An O atom (bonded to 1 In, 1 Ga and 2 Zn; 2.95 Å from the defect) at an O vacancy holding two H (charge 0; as two H on metals; the missing O was bonded to 1 In, 1 Ga and 2 Zn; nearest metals Ga at 1.8 Å, Zn at 2.1 Å, In at 2.4 Å, Zn at 2.6 Å and Ga at 3.3 Å) in amorphous In-Ga-Zn oxide (In:Ga:Zn = 1:1:4) was studied in r²SCAN (remark: not checked against measurements; a learned potential made the glass; with the core hole its sign may differ), where its O 1s binding energy shift without final-state effects, relative to the O average in the defect-free film equals 0.41 eV and its O 1s BE shift (initial state only, same atom, defective minus pristine) equals 0.11 eV.
Within r²SCAN, an O atom (bonded to 3 In; 3.52 Å from the defect) at interstitial H (charge -1; as H on metal; nearest metals In at 1.7 Å, Zn at 1.8 Å, In at 2.1 Å, In at 3.3 Å and In at 3.4 Å) in amorphous indium-zinc oxide (2:1 In:Zn) (remark: not checked against measurements; a learned potential made the glass; usually not the lowest form at this charge; without the cell's charged background, about 0.2 eV higher per unit of positive charge; with the core hole its sign may differ) is found to have an O 1s binding energy shift without final-state effects, relative to the O average in the defect-free film of -0.05 eV and an O 1s BE shift (initial state only, same atom, defective minus pristine) of 0.14 eV.
Within r²SCAN, an O atom (bonded to 1 In and 2 Ga; 3.59 Å from the defect) at interstitial H (charge -1; as a hydroxyl; nearest metals Ga at 2.3 Å, Ga at 2.8 Å, Ga at 2.8 Å, Ga at 2.8 Å and Ga at 3.2 Å) in amorphous In-Ga oxide (In:Ga = 1:5) (remark: not checked against measurements; a learned potential made the glass; the structure isn't a minimum in HSE06; metals trap two of the electrons, and in HSE06 such forms are almost never as stable as charge +1; without the cell's charged background, about 0.2 eV higher per unit of positive charge; with the core hole its sign may differ) is found to have an O 1s binding energy shift without final-state effects, relative to the O average in the defect-free film of -0.69 eV and an O 1s BE shift (initial state only, same atom, defective minus pristine) of 0.05 eV.
Within r²SCAN, an O atom (bonded to 2 Ga and 1 Zn; 2.89 Å from the defect) at interstitial H (charge +1; as a hydroxyl; nearest metals Ga at 2.3 Å, Ga at 2.8 Å, Ga at 2.9 Å, Zn at 2.9 Å and Ga at 3.1 Å) in amorphous gallium-zinc oxide (5:1 Ga:Zn) (remark: not checked against measurements; a learned potential made the glass; without the cell's charged background, about 0.2 eV higher per unit of positive charge; with the core hole its sign may differ) is found to have an O 1s binding energy shift without final-state effects, relative to the O average in the defect-free film of 0.45 eV and an O 1s BE shift (initial state only, same atom, defective minus pristine) of 0.09 eV.
Within r²SCAN, an O atom (bonded to 2 In and 1 Zn; 1.65 Å from the defect) at interstitial H (charge +1; as a hydroxyl; nearest metals Zn at 2.2 Å, Zn at 2.5 Å, In at 2.6 Å, In at 2.6 Å and In at 2.8 Å) in amorphous indium-zinc oxide (1:2 In:Zn) (remark: not checked against measurements; a learned potential made the glass; without the cell's charged background, about 0.2 eV higher per unit of positive charge; with the core hole its sign may differ) is found to have an O 1s binding energy shift without final-state effects, relative to the O average in the defect-free film of -0.38 eV and an O 1s BE shift (initial state only, same atom, defective minus pristine) of 0.33 eV.
An O atom (bonded to 2 In and 2 Zn; 3.13 Å from the defect) at an O vacancy (charge 0; the missing O was bonded to 1 Ga and 3 Zn; nearest metals Ga at 1.6 Å, Zn at 1.7 Å, Zn at 1.9 Å, Zn at 2.4 Å and Zn at 3.4 Å) in amorphous In-Ga-Zn-O (In:Ga:Zn = 2:1:3) was studied in r²SCAN (remark: not checked against measurements; a learned potential made the glass; with the core hole its sign may differ), where its O 1s binding energy shift without final-state effects, relative to the O average in the defect-free film equals -0.25 eV and its O 1s BE shift (initial state only, same atom, defective minus pristine) equals 0.00 eV.
Within r²SCAN, an O atom (neighbours Ga at 1.84 Å (which has 4 O), Ga at 1.88 Å (4 O), Zn at 2.00 Å (5 O)) in amorphous In-Ga-Zn-O (In:Ga:Zn = 3:2:1) (pristine, quenched model 8) (remark: not checked against measurements; a learned potential made the glass) is found to have an O 1s binding energy shift without final-state effects, relative to the O average in the defect-free film of 0.09 eV.
Within r²SCAN, an O atom (bonded to 2 In and 1 Ga; 3.19 Å from the defect) at an O vacancy holding two H (charge 0; as two H on metals; the missing O was bonded to 2 In and 2 Ga; nearest metals Ga at 1.8 Å, In at 2.3 Å, Ga at 2.5 Å, In at 2.6 Å and Ga at 3.5 Å) in amorphous indium-gallium oxide (3:1 In:Ga) (remark: not checked against measurements; a learned potential made the glass; with the core hole its sign may differ) is found to have an O 1s binding energy shift without final-state effects, relative to the O average in the defect-free film of -0.05 eV and an O 1s BE shift (initial state only, same atom, defective minus pristine) of 0.08 eV.
An O atom (bonded to 1 In and 3 Zn; 3.45 Å from the defect) at an O vacancy holding one H (charge -1; as H on metal; the missing O was bonded to 2 In and 1 Ga; nearest metals Ga at 1.6 Å, In at 1.7 Å, In at 2.4 Å, Zn at 3.3 Å and Zn at 3.7 Å) in amorphous In-Ga-Zn oxide (In:Ga:Zn = 5:1:6) was studied in r²SCAN (remark: not checked against measurements; a learned potential made the glass; it may ionize in a larger cell; metals trap two of the electrons, and in HSE06 such forms are almost never as stable as charge +1; without the cell's charged background, about 0.2 eV higher per unit of positive charge; with the core hole its sign may differ), where its O 1s binding energy shift without final-state effects, relative to the O average in the defect-free film equals 0.14 eV and its O 1s BE shift (initial state only, same atom, defective minus pristine) equals -0.16 eV.
An O atom (bonded to 2 In and 1 Ga; 3.54 Å from the defect) at interstitial H (charge +1; as a hydroxyl; nearest metals Ga at 2.4 Å, Ga at 2.5 Å, Ga at 2.5 Å, Zn at 2.6 Å and In at 3.1 Å) in amorphous In-Ga-Zn-O (In:Ga:Zn = 1:3:2) was studied in r²SCAN (remark: not checked against measurements; a learned potential made the glass; without the cell's charged background, about 0.2 eV higher per unit of positive charge; with the core hole its sign may differ), where its O 1s binding energy shift without final-state effects, relative to the O average in the defect-free film equals 0.46 eV and its O 1s BE shift (initial state only, same atom, defective minus pristine) equals 0.12 eV.
An O atom (bonded to 2 Ga and 1 Zn; 2.60 Å from the defect) at an O vacancy holding one H (charge -1; as H on metal; the missing O was bonded to 1 In and 2 Ga; nearest metals Ga at 1.8 Å, Ga at 2.0 Å, In at 2.5 Å, Zn at 3.3 Å and Ga at 3.4 Å) in amorphous In-Ga-Zn-O (In:Ga:Zn = 1:4:1) was studied in r²SCAN (remark: not checked against measurements; a learned potential made the glass; it may ionize in a larger cell; metals trap two of the electrons, and in HSE06 such forms are almost never as stable as charge +1; without the cell's charged background, about 0.2 eV higher per unit of positive charge; with the core hole its sign may differ), where its O 1s binding energy shift without final-state effects, relative to the O average in the defect-free film equals 0.07 eV and its O 1s BE shift (initial state only, same atom, defective minus pristine) equals 0.09 eV.
Within r²SCAN, an O atom (bonded to 3 In; 3.40 Å from the defect) at an O vacancy with one H 3.7 Å away (charge -1; as H on metal; the missing O was bonded to 3 In; the metals nearest to the vacant site are In at 1.9 Å, In at 2.0 Å, In at 2.4 Å, In at 2.7 Å and Zn at 4.0 Å) in amorphous indium-zinc oxide (5:1 In:Zn) (remark: not checked against measurements; a learned potential made the glass; the structure isn't a minimum in HSE06; it may ionize in a larger cell; metals trap two of the electrons, and in HSE06 such forms are almost never as stable as charge +1; without the cell's charged background, about 0.2 eV higher per unit of positive charge; with the core hole its sign may differ) is found to have an O 1s binding energy shift without final-state effects, relative to the O average in the defect-free film of 0.15 eV and an O 1s BE shift (initial state only, same atom, defective minus pristine) of 0.00 eV.
Within r²SCAN, an O atom (bonded to 3 Ga; 3.99 Å from the defect) at an O vacancy holding one H (charge -1; as H on metal; the missing O was bonded to 3 Ga; nearest metals Ga at 1.6 Å, Ga at 1.9 Å, Ga at 2.1 Å, Ga at 3.2 Å and Ga at 3.4 Å) in amorphous Ga2O3 (remark: not checked against measurements; a learned potential made the glass; metals trap two of the electrons; without the cell's charged background, about 0.2 eV higher per unit of positive charge; with the core hole its sign may differ) is found to have an O 1s binding energy shift without final-state effects, relative to the O average in the defect-free film of 0.06 eV and an O 1s BE shift (initial state only, same atom, defective minus pristine) of -0.02 eV.
Within r²SCAN, an O atom (bonded to 3 In and 1 Ga; 2.59 Å from the defect) (the lower in shift of 2 such) at an O vacancy holding two H (charge 0; as two H on metals; the missing O was bonded to 1 In and 2 Ga; nearest metals Ga at 1.9 Å, Ga at 2.0 Å, In at 2.5 Å, In at 3.1 Å and In at 3.3 Å) in amorphous indium-gallium oxide (2:1 In:Ga) (remark: not checked against measurements; a learned potential made the glass; with the core hole its sign may differ) is found to have an O 1s binding energy shift without final-state effects, relative to the O average in the defect-free film of 0.20 eV and an O 1s BE shift (initial state only, same atom, defective minus pristine) of 0.19 eV.
An O atom (neighbours Ga at 1.93 Å (which has 4 O), Zn at 1.97 Å (3 O), Zn at 1.99 Å (4 O), Zn at 2.05 Å (4 O); 2.57 Å from the defect) at an O vacancy holding one H (charge +1; as H on metal; the missing O was bonded to 2 In and 2 Zn; nearest metals Zn at 1.7 Å, In at 2.2 Å, In at 2.5 Å, Zn at 2.7 Å and Ga at 3.2 Å) in amorphous In-Ga-Zn oxide (In:Ga:Zn = 1:1:2) was studied in r²SCAN (remark: not checked against measurements; a learned potential made the glass; without the cell's charged background, about 0.2 eV higher per unit of positive charge; with the core hole its sign may differ), where its O 1s binding energy shift without final-state effects, relative to the O average in the defect-free film equals 0.92 eV and its O 1s BE shift (initial state only, same atom, defective minus pristine) equals 0.47 eV.
An O atom (bonded to 1 In and 3 Zn; 2.93 Å from the defect) at an O vacancy holding one H (charge +1; as H on metal; the missing O was bonded to 2 In and 2 Zn; nearest metals Zn at 2.0 Å, In at 2.2 Å, Zn at 2.3 Å, In at 2.4 Å and In at 2.8 Å) in amorphous In-Zn oxide (In:Zn = 1:5) was studied in r²SCAN (remark: not checked against measurements; a learned potential made the glass; without the cell's charged background, about 0.2 eV higher per unit of positive charge; with the core hole its sign may differ), where its O 1s binding energy shift without final-state effects, relative to the O average in the defect-free film equals 0.14 eV and its O 1s BE shift (initial state only, same atom, defective minus pristine) equals 0.24 eV.
Within r²SCAN, an O atom (bonded to 3 In and 1 Zn; 3.61 Å from the defect) at an O vacancy holding two H (charge 0; as two H on metals; the missing O was bonded to 1 In and 3 Zn; nearest metals In at 2.0 Å, Zn at 2.1 Å, Zn at 2.1 Å, Zn at 2.3 Å and In at 3.3 Å) in amorphous indium-zinc oxide (1:3 In:Zn) (remark: not checked against measurements; a learned potential made the glass; with the core hole its sign may differ) is found to have an O 1s binding energy shift without final-state effects, relative to the O average in the defect-free film of -0.25 eV and an O 1s BE shift (initial state only, same atom, defective minus pristine) of 0.11 eV.
Within r²SCAN, an O atom (bonded to 4 In; 2.92 Å from the defect) at an O vacancy (charge 0; the missing O was bonded to 2 In and 1 Zn; nearest metals In at 1.8 Å, Zn at 2.0 Å, In at 2.1 Å, In at 3.5 Å and Ga at 3.5 Å) in amorphous In-Ga-Zn oxide (In:Ga:Zn = 4:2:3) (remark: not checked against measurements; a learned potential made the glass; with the core hole its sign may differ) is found to have an O 1s binding energy shift without final-state effects, relative to the O average in the defect-free film of 0.41 eV and an O 1s BE shift (initial state only, same atom, defective minus pristine) of -0.03 eV.
Within r²SCAN, an O atom (bonded to 3 In; 2.92 Å from the defect) at interstitial H (charge -1; as a hydroxyl; nearest metals In at 2.7 Å, In at 2.7 Å, In at 2.7 Å, In at 2.8 Å and Ga at 3.1 Å) in amorphous In-Ga-Zn-O (In:Ga:Zn = 3:1:1) (remark: not checked against measurements; a learned potential made the glass; metals trap two of the electrons, and in HSE06 such forms are almost never as stable as charge +1; includes a lasting rearrangement of the glass; without the cell's charged background, about 0.2 eV higher per unit of positive charge; with the core hole its sign may differ) is found to have an O 1s binding energy shift without final-state effects, relative to the O average in the defect-free film of -0.06 eV and an O 1s BE shift (initial state only, same atom, defective minus pristine) of -0.02 eV.
Within r²SCAN, an O atom (neighbours Ga at 1.86 Å (which has 4 O), Zn at 1.91 Å (4 O), Zn at 1.91 Å (4 O); 2.39 Å from the defect) at an O vacancy holding one H (charge +1; as H on metal; the missing O was bonded to 2 Ga and 2 Zn; nearest metals Zn at 1.9 Å, Ga at 1.9 Å, Zn at 2.4 Å, Ga at 2.4 Å and Zn at 3.4 Å) in amorphous gallium-zinc oxide (2:1 Ga:Zn) (remark: not checked against measurements; a learned potential made the glass; without the cell's charged background, about 0.2 eV higher per unit of positive charge; with the core hole its sign may differ) is found to have an O 1s binding energy shift without final-state effects, relative to the O average in the defect-free film of -0.12 eV and an O 1s BE shift (initial state only, same atom, defective minus pristine) of 0.47 eV.
An O atom (bonded to 1 Ga and 3 Zn; 3.21 Å from the defect) at interstitial H (charge +1; as a hydroxyl; nearest metals Ga at 2.4 Å, Zn at 2.4 Å, Ga at 2.9 Å, Zn at 3.0 Å and In at 3.3 Å) in amorphous In-Ga-Zn-O (In:Ga:Zn = 2:1:2) was studied in r²SCAN (remark: not checked against measurements; a learned potential made the glass; without the cell's charged background, about 0.2 eV higher per unit of positive charge; with the core hole its sign may differ), where its O 1s binding energy shift without final-state effects, relative to the O average in the defect-free film equals 0.47 eV and its O 1s BE shift (initial state only, same atom, defective minus pristine) equals -0.02 eV.
An O atom (bonded to 2 Ga and 1 Zn; to 2 Ga and 2 Zn without the defect; 2.92 Å from the defect) at an O vacancy holding one H (charge +1; as H on metal; the missing O was bonded to 2 Ga and 1 Zn; nearest metals Ga at 1.7 Å, Zn at 2.0 Å, Ga at 2.9 Å, Zn at 3.1 Å and Ga at 3.4 Å) in amorphous gallium-zinc oxide (1:5 Ga:Zn) was studied in r²SCAN (remark: not checked against measurements; a learned potential made the glass; without the cell's charged background, about 0.2 eV higher per unit of positive charge; with the core hole its sign may differ), where its O 1s binding energy shift without final-state effects, relative to the O average in the defect-free film equals 0.55 eV and its O 1s BE shift (initial state only, same atom, defective minus pristine) equals 0.09 eV.
An O atom (bonded to 1 In and 2 Ga; 2.78 Å from the defect) at interstitial H (charge +1; as a hydroxyl; nearest metals Ga at 2.3 Å, Ga at 2.6 Å, In at 2.7 Å, Ga at 2.8 Å and In at 3.0 Å) in amorphous In-Ga-Zn-O (In:Ga:Zn = 1:2:1) was studied in r²SCAN (remark: not checked against measurements; a learned potential made the glass; without the cell's charged background, about 0.2 eV higher per unit of positive charge; with the core hole its sign may differ), where its O 1s binding energy shift without final-state effects, relative to the O average in the defect-free film equals -0.05 eV and its O 1s BE shift (initial state only, same atom, defective minus pristine) equals 0.34 eV.
An O atom (bonded to 2 In, 1 Ga and 1 Zn; 3.37 Å from the defect) at an O vacancy (charge 0; the missing O was bonded to 3 In and 1 Ga; nearest metals Ga at 1.5 Å, In at 2.2 Å, In at 2.2 Å, In at 2.8 Å and In at 3.6 Å) in amorphous In-Ga-Zn oxide (In:Ga:Zn = 10:1:1) was studied in r²SCAN (remark: not checked against measurements; a learned potential made the glass; the structure isn't a minimum in HSE06; includes a lasting rearrangement of the glass; with the core hole its sign may differ), where its O 1s binding energy shift without final-state effects, relative to the O average in the defect-free film equals 0.33 eV and its O 1s BE shift (initial state only, same atom, defective minus pristine) equals -0.26 eV.
Within r²SCAN, an O atom (bonded to 1 In and 2 Ga; 3.31 Å from the defect) at an O vacancy holding one H (charge +1; as H on metal; the missing O was bonded to 2 In, 1 Ga and 1 Zn; nearest metals Ga at 2.1 Å, In at 2.2 Å, Zn at 2.3 Å, In at 2.9 Å and Ga at 3.5 Å) in amorphous In-Ga-Zn-O (In:Ga:Zn = 2:3:1) (remark: not checked against measurements; a learned potential made the glass; without the cell's charged background, about 0.2 eV higher per unit of positive charge; with the core hole its sign may differ) is found to have an O 1s binding energy shift without final-state effects, relative to the O average in the defect-free film of 0.20 eV and an O 1s BE shift (initial state only, same atom, defective minus pristine) of -0.08 eV.
An O atom (bonded to 1 Ga and 2 Zn; to 2 Ga and 1 Zn without the defect; 1.80 Å from the defect) at an O vacancy with one H 3.8 Å away (charge -1; as H on metal; the missing O was bonded to 2 Ga and 1 Zn; the metals nearest to the vacant site are Zn at 1.7 Å, Ga at 1.8 Å, Zn at 2.1 Å, Zn at 2.4 Å and Zn at 2.8 Å) in amorphous Ga-Zn oxide (Ga:Zn = 1:2) was studied in r²SCAN (remark: not checked against measurements; a learned potential made the glass; metals trap two of the electrons, and in HSE06 such forms are almost never as stable as charge +1; without the cell's charged background, about 0.2 eV higher per unit of positive charge; with the core hole its sign may differ), where its O 1s binding energy shift without final-state effects, relative to the O average in the defect-free film equals -0.50 eV and its O 1s BE shift (initial state only, same atom, defective minus pristine) equals -0.19 eV.
Within r²SCAN, an O atom (bonded to 1 Ga and 2 Zn; 3.12 Å from the defect) at an O vacancy holding one H (charge +1; as H on metal; the missing O was bonded to 1 Ga and 3 Zn; nearest metals Zn at 1.7 Å, Zn at 2.1 Å, Ga at 2.7 Å, Zn at 2.7 Å and Ga at 3.5 Å) in amorphous In-Ga-Zn-O (In:Ga:Zn = 1:3:6) (remark: not checked against measurements; a learned potential made the glass; without the cell's charged background, about 0.2 eV higher per unit of positive charge; with the core hole its sign may differ) is found to have an O 1s binding energy shift without final-state effects, relative to the O average in the defect-free film of -0.23 eV and an O 1s BE shift (initial state only, same atom, defective minus pristine) of -0.29 eV.
An O atom (bonded to 1 In and 2 Ga; to 2 In and 2 Ga without the defect; 3.72 Å from the defect) at an O vacancy with one H 2.6 Å away (charge -1; as H on metal; the missing O was bonded to 2 In and 1 Zn; the metals nearest to the vacant site are In at 1.5 Å, In at 1.9 Å, Zn at 3.3 Å, Zn at 3.4 Å and Zn at 3.5 Å) in a-InGaZnO4 at a low density of 5.53 g/cm³ was studied in r²SCAN (remark: not checked against measurements; a learned potential made the glass; the structure isn't a minimum in HSE06; metals trap two of the electrons, and in HSE06 such forms are almost never as stable as charge +1; without the cell's charged background, about 0.2 eV higher per unit of positive charge; with the core hole its sign may differ), where its O 1s binding energy shift without final-state effects, relative to the O average in the defect-free film equals 0.25 eV and its O 1s BE shift (initial state only, same atom, defective minus pristine) equals -0.35 eV.
Within r²SCAN, an O atom (bonded to 2 Ga and 2 Zn; 3.16 Å from the defect) at an O vacancy holding two H (charge +2; as one H on metal and a hydroxyl; the missing O was bonded to 2 Ga and 1 Zn; nearest metals Ga at 1.5 Å, Zn at 2.4 Å, Ga at 2.5 Å, Zn at 3.1 Å and Zn at 3.3 Å) in amorphous gallium-zinc oxide (1:1 Ga:Zn) (remark: not checked against measurements; a learned potential made the glass; without the cell's charged background, about 0.2 eV higher per unit of positive charge; with the core hole its sign may differ) is found to have an O 1s binding energy shift without final-state effects, relative to the O average in the defect-free film of 0.53 eV and an O 1s BE shift (initial state only, same atom, defective minus pristine) of 0.67 eV.
Within r²SCAN, an O atom (bonded to 3 In; 3.90 Å from the defect) at two interstitial H from a split H2 (charge 0; as one H on metal and a hydroxyl; the metals nearest to either H are In at 1.7 Å, In at 2.7 Å, In at 2.8 Å, In at 2.9 Å and In at 3.2 Å) in amorphous In2O3 (remark: not checked against measurements; a learned potential made the glass; includes a lasting rearrangement of the glass; with the core hole its sign may differ) is found to have an O 1s binding energy shift without final-state effects, relative to the O average in the defect-free film of -0.22 eV and an O 1s BE shift (initial state only, same atom, defective minus pristine) of -0.04 eV.
Within r²SCAN, an O atom (bonded to 1 In and 2 Ga; 3.69 Å from the defect) at interstitial H (charge -1; as a hydroxyl; nearest metals Ga at 2.3 Å, Ga at 2.4 Å, Ga at 2.6 Å, Ga at 3.0 Å and In at 3.3 Å) in amorphous In-Ga oxide (In:Ga = 1:2) (remark: not checked against measurements; a learned potential made the glass; metals trap two of the electrons, and in HSE06 such forms are almost never as stable as charge +1; without the cell's charged background, about 0.2 eV higher per unit of positive charge; with the core hole its sign may differ) is found to have an O 1s binding energy shift without final-state effects, relative to the O average in the defect-free film of 0.00 eV and an O 1s BE shift (initial state only, same atom, defective minus pristine) of 0.05 eV.
An O atom (bonded to 4 In; 3.27 Å from the defect) at interstitial H (charge -1; as H on metal; nearest metals Zn at 1.7 Å, Zn at 1.9 Å, In at 2.3 Å, Ga at 2.4 Å and Zn at 3.1 Å) in amorphous In-Ga-Zn-O (In:Ga:Zn = 5:1:3) was studied in r²SCAN (remark: not checked against measurements; a learned potential made the glass; usually not the lowest form at this charge; without the cell's charged background, about 0.2 eV higher per unit of positive charge; with the core hole its sign may differ), where its O 1s binding energy shift without final-state effects, relative to the O average in the defect-free film equals -0.28 eV and its O 1s BE shift (initial state only, same atom, defective minus pristine) equals -0.30 eV.